The As_Si-Mg_Si associate in 4H-SiC (4H polytype, charge 0, spin 1/2, on the quasi-cubic site of Si and the quasi-cubic site of Si, about C1 symmetry, nucleus: Si with 4 C at 1.85 to 1.89 Å, 1.85 Å from the atom with the most spin, the higher in isotropic coupling's size of 2 such) was studied in r2SCAN on HSE06 geometries (remark: the isotropic part lacks core polarization), where its ²⁹Si isotropic hyperfine coupling constant equals 27.4 MHz and its anisotropic HF interaction constant b for ²⁹Si (defined by A∥ = a + 2b) equals 0.65 MHz.
Au on Si's site next to Ga on Si's site in diamond cubic Si in Fd-3m (charge -1, spin 1/2, about Cs symmetry, nucleus: Si with 3 Si at 2.32 to 2.36 Å and 1 Au at 2.36 Å, 4.1 Å from the atom with the most spin) was studied in HSE06 (remark: rough, as it's sensitive to the k-mesh; the isotropic part lacks core polarization), where its ²⁹Si isotropic hyperfine coupling constant equals 27.2 MHz and its anisotropic HF interaction constant b for ²⁹Si (defined by A∥ = a + 2b) equals 1.54 MHz.